Simulation summary

With r²SCAN+U, we obtain for InGaV2O6 (Cm) a formation energy of -2.28 eV per atom. With r²SCAN+rVV10, we obtain for Mo3CoP4 (Pm) a formation energy of -0.53 eV per atom. Calculations on hexagonal potassium monoxide (K₂O) (P6₃/mmc) with r2SCAN yield a formation energy of -1.05 eV per atom. In experiments on K2O (anti-fluorite, Fm-3m), the formation enthalpy is -86.4 kcal/mol (298 K). With r2SCAN, we obtain for CaIr3 (P3m1) a formation energy of -0.36 eV per atom. Calculations on trigonal ScBi₃As₄ (scandium bismuth arsenide) (P3m1) with r²SCAN+rVV10 yield a formation energy of -0.39 eV per atom. With r2SCAN, we obtain for monoclinic Cu₅InO₄ (copper indium oxide) (P2/c) a formation energy of -0.77 eV per atom. With r2SCAN, we obtain for monoclinic Cu₂TiO₄ (copper titanium oxide) (P2) a formation energy of -1.83 eV per atom. Calculations on Tl3FeI5 (P21/m) with r²SCAN+U+rVV10 yield a formation energy of -0.59 eV per atom. Calculations on Be3Sb2P4 (P2221) with r²SCAN+rVV10 yield a formation energy of -0.20 eV per atom. Calculations on trigonal Sb1 Ta1 Te6 V1 (P-31c) with r²SCAN+rVV10 yield a formation energy of -0.25 eV per atom. Calculations on A15 V3Si (Pm-3n) with r2SCAN yield a formation energy of -0.51 eV per atom. In experiments on V3Si (Pm-3n), the formation enthalpy is -0.39 eV/atom (298 K). Calculations on orthorhombic V₆Fe₃B (vanadium iron boride) (Cmcm) with r2SCAN yield a formation energy of -0.25 eV per atom. With r²SCAN+U, we obtain for monoclinic NiZr₂O₅ (nickel zirconium oxide) (P2/m) a formation energy of -3.00 eV per atom. With r²SCAN+rVV10, we obtain for monoclinic FeCrTe₅ (iron chromium telluride) (P2₁/c) a formation energy of -0.17 eV per atom. With r²SCAN+rVV10, we obtain for triclinic ZnSnWSe₅ (zinc tin tungsten selenide) (P1) a formation energy of -0.56 eV per atom. With r2SCAN, we obtain for Sr5CoP4 (P-1) a formation energy of -1.09 eV per atom. With r2SCAN, we obtain for tetragonal Zr₃Pt₄Sb₄ (zirconium platinum antimonide) (I-42m) a formation energy of -1.02 eV per atom. With r2SCAN, we obtain for monoclinic Sr₂CoSe₄ (strontium cobalt selenide) (P2₁/c) a formation energy of -1.41 eV per atom. With r2SCAN, we obtain for rhombohedral intermetallic MgPtSn₂ (R3m) a formation energy of -0.47 eV per atom. With r2SCAN, we obtain for hexagonal N5 Si1 W3 (P-6m2) a formation energy of -0.42 eV per atom. Calculations on hexagonal ScWP₂ (scandium tungsten phosphide) (P6₃/mmc) with r²SCAN+rVV10 yield a formation energy of -0.77 eV per atom. With r²SCAN+rVV10, we obtain for triclinic HoGaBr₆ (holmium gallium bromide) (P-1) a formation energy of -1.50 eV per atom. With r2SCAN, we obtain for orthorhombic YInN₂ (yttrium indium nitride) (Pmn2₁) a formation energy of -1.00 eV per atom. Calculations on orthorhombic BaCdAlF₇ (barium cadmium aluminum fluoride) (Cmce) with r2SCAN yield a formation energy of -3.60 eV per atom.